1. gaseous RuCl, name: ruthenium monochloride: ωB97M-V//ωB97X-D3(BJ) (remark: not checked against measurements; unsure, as CCSD(T) disagrees; includes a large, rough spin-orbit shift; not a one-electron transition, so may not be a spectrum's first strong band) vertical electron affinity 1.16 eV
2. gaseous RuH, name: ruthenium monohydride: r2SCAN-D4//ωB97X-D3(BJ) (remark: not checked against measurements) vertical electron affinity 0.70 eV, adiabatic electron affinity 0.71 eV, anion vertical detachment energy 0.70 eV